Calculated properties

We ran HSE06-D3(BJ)//r²SCAN+rVV10 on RuO4 adsorbed on a full inhibitor layer of acetic acid (bound by AcOH + OH* → C2H3O2* + H2O; 0.7 per nm²) on methylated a-SiO2 (SiOCH model) with 2.8 Si-CH3 and 1.4 OH per nm² (1.45 nm² cell) (remark: not checked against measurements; one patch of a glass that a learned potential made; the slab may have a lower form) and found that its molecular adsorption energy (negative if bound) is -0.67 eV.